At the r2SCAN level, Sr2BiSnO6 in P21/c shows a calculated electronic band gap E_g with SOC included of 0.00 eV.
According to r2SCAN, TaW5 in Cmmm has a calculated electronic band gap E_g with SOC included of 0.00 eV.
At the HSE06 level, Mg2CuAuAs2 in Pm shows a calculated electronic band gap E_g with SOC included of 0.00 eV.
At the r2SCAN level, K3CaNp2O9 in P-3m1 shows a calculated electronic band gap E_g with SOC included of 0.00 eV.
At the HSE06 level, Ca6Mg5Al2Si11O36 in P1 shows a calculated electronic band gap E_g with SOC included of 6.88 eV.
According to r2SCAN, CoPtAl2 in P4/mmm has a calculated electronic band gap E_g with SOC included of 0.00 eV.
According to r2SCAN, Hf2Zr3In in Pmc21 has a calculated electronic band gap E_g with SOC included of 0.00 eV.
According to r2SCAN+rVV10, RbYCu2Sb2 in P-3m1 has a calculated electronic band gap E_g with SOC included of 0.00 eV.
At the r2SCAN level, TaNiAl in Imma shows a calculated electronic band gap E_g with SOC included of 0.00 eV.
According to r2SCAN, Sc3Au2Al7 in R-3m has a calculated electronic band gap E_g with SOC included of 0.00 eV.
According to HSE06, Rb4K3LiBr8 in R-3m has a calculated electronic band gap E_g with SOC included of 5.27 eV.
At the r2SCAN level, WRu2Ir in Amm2 shows a calculated electronic band gap E_g with SOC included of 0.00 eV.
According to r2SCAN, Ni3Ir2Ga3 in Cmmm has a calculated electronic band gap E_g with SOC included of 0.00 eV.
According to r2SCAN+rVV10, Na3Th2PaTe6 in C2/m has a calculated electronic band gap E_g with SOC included of 0.00 eV.
According to r2SCAN, Ca2MgAu2Ga3 in Cm has a calculated electronic band gap E_g with SOC included of 0.00 eV.
At the r2SCAN+rVV10 level, LaRuSb3 in Pbcm shows a calculated electronic band gap E_g with SOC included of 0.00 eV.